DFT results

* cubic potassium tantalate: G0W0 from r2SCAN, before the exciton one-shot GW bandgap before subtracting the exciton binding energy 3.88 eV
* Ba₄O₅H₂ (space group P3̄m1, no. 164): G0W0 from r2SCAN, before the exciton one-shot GW bandgap before subtracting the exciton binding energy 4.36 eV
* Cs2Se2 (space group Pbam): G0W0 from r2SCAN, before the exciton one-shot GW bandgap before subtracting the exciton binding energy 3.20 eV
* lime (calcium oxide): G0W0 from r2SCAN, before the exciton one-shot GW bandgap before subtracting the exciton binding energy 6.45 eV
* ordered Ba₀.₈Ca₀.₂S (space group R3̄m, no. 166): G0W0 from r2SCAN, before the exciton one-shot GW bandgap before subtracting the exciton binding energy 3.78 eV
* Sr₂BN₂Cl (space group R3̄m, no. 166): G0W0 from r2SCAN, before the exciton one-shot GW bandgap before subtracting the exciton binding energy 4.44 eV
* Ruddlesden-Popper Ba2SnO4 (space group I4/mmm): G0W0 from r2SCAN, before the exciton one-shot GW bandgap before subtracting the exciton binding energy 4.80 eV
* cubic sodium tungstate: G0W0 from r2SCAN, before the exciton one-shot GW bandgap before subtracting the exciton binding energy 7.79 eV
* ScGa₅B₆O₁₈ (space group P1̄, no. 2): G0W0 from r2SCAN, before the exciton one-shot GW bandgap before subtracting the exciton binding energy 7.32 eV
* cesium tetraiodoaluminate (space group I4̄, no. 82): G0W0 from r2SCAN, before the exciton one-shot GW bandgap before subtracting the exciton binding energy 5.90 eV
* AlLiK₂H₆ (space group R3̄m, no. 166): G0W0 from r2SCAN, before the exciton one-shot GW bandgap before subtracting the exciton binding energy 5.33 eV
* KTaCl6 (space group C2/c): G0W0 from r2SCAN, before the exciton one-shot GW bandgap before subtracting the exciton binding energy 5.02 eV
* ilmenite sodium bismuthate: G0W0 from r2SCAN, before the exciton one-shot GW bandgap before subtracting the exciton binding energy 3.03 eV
* MgH₅B (space group I2₁2₁2₁, no. 24): G0W0 from r2SCAN, before the exciton one-shot GW bandgap before subtracting the exciton binding energy 7.17 eV
* barium disilicate (space group Pmn2₁, no. 31): G0W0 from r2SCAN, before the exciton one-shot GW bandgap before subtracting the exciton binding energy 7.94 eV
* Cs2ScAlS4 (space group C2/c): G0W0 from r2SCAN, before the exciton one-shot GW bandgap before subtracting the exciton binding energy 5.16 eV
* Li₂Cs₂SiO₄ (space group P1̄, no. 2): G0W0 from r2SCAN, before the exciton one-shot GW bandgap before subtracting the exciton binding energy 6.81 eV
* ZrSiO4 (space group I41/amd): G0W0 from r2SCAN, before the exciton one-shot GW bandgap before subtracting the exciton binding energy 7.30 eV
* Sc(SO4)Br (space group Pnma): G0W0 from r2SCAN, before the exciton one-shot GW bandgap before subtracting the exciton binding energy 6.63 eV
* KAlSi2S6 (space group P1): G0W0 from r2SCAN, before the exciton one-shot GW bandgap before subtracting the exciton binding energy 5.00 eV
* CdI2-type MgBr2 (space group P-3m1): G0W0 from r2SCAN, before the exciton one-shot GW bandgap before subtracting the exciton binding energy 7.12 eV
* potassium hydrogen disilicate (space group P2₁2₁2₁, no. 19): G0W0 from r2SCAN, before the exciton one-shot GW bandgap before subtracting the exciton binding energy 8.80 eV
* In₄NaBr₅ (space group Immm, no. 71): G0W0 from r2SCAN, before the exciton one-shot GW bandgap before subtracting the exciton binding energy 1.74 eV
* Cs2NaInH6 (space group P-3m1): G0W0 from r2SCAN, before the exciton one-shot GW bandgap before subtracting the exciton binding energy 3.56 eV
* potassium calcium bromide (space group Pm3̄m, no. 221): G0W0 from r2SCAN, before the exciton one-shot GW bandgap before subtracting the exciton binding energy 6.71 eV
* RbAlS2 (space group C2/c): G0W0 from r2SCAN, before the exciton one-shot GW bandgap before subtracting the exciton binding energy 5.55 eV
* alpha-cesium chloride (space group Pm3̄m, no. 221): G0W0 from r2SCAN, before the exciton one-shot GW bandgap before subtracting the exciton binding energy 8.40 eV
* titanite (calcium titanium silicate) (space group C2/c, no. 15): G0W0 from r2SCAN, before the exciton one-shot GW bandgap before subtracting the exciton binding energy 5.35 eV
* boron phosphate (space group P4̄3n, no. 218): G0W0 from r2SCAN, before the exciton one-shot GW bandgap before subtracting the exciton binding energy 10.74 eV
* NaH₂BCO₅ (space group P2₁, no. 4): G0W0 from r2SCAN, before the exciton one-shot GW bandgap before subtracting the exciton binding energy 9.84 eV
* cubic rubidium perchlorate: G0W0 from r2SCAN, before the exciton one-shot GW bandgap before subtracting the exciton binding energy 9.27 eV
* zircon-type lutetium phosphate: G0W0 from r2SCAN, before the exciton one-shot GW bandgap before subtracting the exciton binding energy 9.23 eV